DFT-r2SCAN predicts that SnAu₂La₅ in #140 has a saturation magnetisation μ_0M_s of 0.054 T and a spin polarisation at the Fermi level of 2 %.
DFT-r2SCAN predicts that LiMnSc4S8 in Cm has a saturation magnetisation μ_0M_s of 0.16 T.
DFT-r2SCAN gives InAu₅Ag in #15 a shortest Ag–Au distance of 2.72 Å, a shortest Au–In distance of 2.76 Å and a shortest Au–Au bond length of 2.79 Å.
DFT-r2SCAN predicts that RuIrGa2 in Fm-3m has a Ga 4p orbital occupancy per atom of 2.1 and an occupied Ga 4p band centre relative to EF of -4.55 eV.